ZrAuAl (P63/mmc) was studied in PET-OMAD-S (machine-learned potential), where its modulus of rigidity (Hill average) equals 55.41 GPa, its Young's modulus (Voigt–Reuss–Hill average) equals 144.3 GPa, its C11 equals 237.6 GPa, its C12 equals 88.64 GPa, its C13 equals 96.94 GPa and its C33 equals 120.8 GPa. Li4Rh4PbSi3 (I4mm) was studied in PET-MAD-S 1.6 (machine-learned potential), where its modulus of rigidity (Hill average) equals 34.98 GPa, its Young's modulus (Voigt–Reuss–Hill average) equals 88.73 GPa, its C11 equals 184.2 GPa, its C12 equals 10.33 GPa, its C13 equals 27.50 GPa and its C33 equals 94.46 GPa. Cd4S2SeTe (I-4) was studied in PET-MAD-S 1.6 (machine-learned potential), where its modulus of rigidity (Hill average) equals 14.61 GPa, its Young's modulus (Voigt–Reuss–Hill average) equals 39.95 GPa, its C11 equals 61.01 GPa, its C12 equals 44.66 GPa, its C13 equals 44.96 GPa and its C33 equals 61.27 GPa. TaWV2C4 (P2/m) was studied in PET-OMat-S (machine-learned potential), where its modulus of rigidity (Hill average) equals 181.5 GPa, its Young's modulus (Voigt–Reuss–Hill average) equals 452.5 GPa, its isotropic Poisson ratio (VRH) equals 0.246, its polycrystalline longitudinal sound velocity equals 7.104 km/s, its isotropic aggregate V_S equals 4.121 km/s and its Debye temperature from elastic constants equals 632.1 K. La2HfZrO7 (Cm) was studied in PBEsol, where its modulus of rigidity (Hill average) equals 23.75 GPa, its Young's modulus (Voigt–Reuss–Hill average) equals 66.15 GPa, its frequency of the highest optical mode at Γ in the computed cell equals 778.9 cm⁻¹, its mixing energy relative to La2Zr2O7 and La2Hf2O7 in the C2/m structure equals -0.015 meV atom⁻¹, its isotropic Poisson ratio (VRH) equals 0.393 and its polycrystalline longitudinal sound velocity equals 4.904 km/s. Within MACE-MPA-0 (machine-learned potential), Sc2ZrGaO (P4/mmm) is found to have a modulus of rigidity (Hill average) of 60.37 GPa, a Young's modulus (Voigt–Reuss–Hill average) of 153.3 GPa, a C11 of 189.9 GPa, a C12 of 76.06 GPa, a C13 of 67.93 GPa and a C33 of 194.6 GPa. Mo3GaC2 (P63/mmc) was studied in PET-OMAD-S (machine-learned potential), where its modulus of rigidity (Hill average) equals 89.52 GPa, its Young's modulus (Voigt–Reuss–Hill average) equals 235.5 GPa, its C11 equals 309.3 GPa, its C12 equals 146.6 GPa, its C13 equals 179.7 GPa and its C33 equals 282.7 GPa. NbNi2Si2 (P4/mbm) was studied in PET-OMat-S (machine-learned potential), where its modulus of rigidity (Hill average) equals 73.50 GPa, its Young's modulus (Voigt–Reuss–Hill average) equals 194.7 GPa, its C11 equals 348.6 GPa, its C12 equals 121.7 GPa, its C13 equals 104.4 GPa and its C33 equals 309.2 GPa.